According to PBE, the (112̄0) facet of hexagonal lanthanum oxysulfide (No. 164) (8.1 Å film) has a calculated smallest direct gap of 2.689 eV.